DFT results

Within LC-ωPBE-D3(BJ)/SMD//B3LYP-D4, the aqueous cleavage of the Si-H bond of SiH(SiH3)2-H (a cluster model of silicon) by F⁻ (no further explicit waters, etchant at 1 mol/L, associative path) (remark: this method missed its lab check; no saddle was found, so a constrained structure stands in for it; in ωB97M-V/SMD it lies below a neighboring minimum, so is no barrier from that side; with so few waters the separated reactants lie too high, so the etchant seems too reactive) is found to have a ΔG_TS2 relative to the free reactants (Si-H breaking, T = 25 °C) of 74.2 kJ/mol.